According to transition-state theory on RPBE//r2SCAN+rVV10, the reaction SiHCl3(g) → SiCl3* + H* (dissociative adsorption) at two top atoms that surface each other across a trough (bare Si and bare Si) on H-terminated Si(110) except at the reaction site (surface cell area 1.25 nm²) (remark: r2SCAN+rVV10 missed its lab check on barriers) has a log10 of the rate of crossing the barrier in s⁻¹ (from the gas at 1 Torr, per free site, 400 °C) of -3.0, a log10 of the rate of crossing the barrier in s⁻¹ (from the gas at 1 Torr, per free site, 600 °C) of -1.8, a log10 of the rate of crossing the barrier in s⁻¹ (from the gas at 1 Torr, per free site, 800 °C) of -1.0 and a log10 of the rate of crossing the barrier in s⁻¹ (from the gas at 1 Torr, per free site, 1000 °C) of -0.4. According to transition-state theory on HSE06-D3(BJ)//r2SCAN+rVV10 with a ωB97M-V cluster correction, the reaction O-H* + InMe3 → O-InMe2* + CH4 (first ligand exchange) on amorphous SiO2 with 4.1 OH per nm² (1.45 nm² cell) (remark: r2SCAN+rVV10 missed its lab check on barriers; one patch of a glass that a learned potential made) has a log10 of the rate of crossing the barrier in s⁻¹ (from the gas at 1 Torr, per free site, 400 °C) of 4.2, a log10 of the rate constant of crossing the barrier in s⁻¹ (from the adsorbed state, 100 °C) of 9.9, a log10 of the rate constant of crossing the barrier in s⁻¹ (from the adsorbed state, 200 °C) of 10.5, a log10 of the rate constant of crossing the barrier in s⁻¹ (from the adsorbed state, 300 °C) of 10.9 and a log10 of the rate constant of crossing the barrier in s⁻¹ (from the adsorbed state, 400 °C) of 11.1.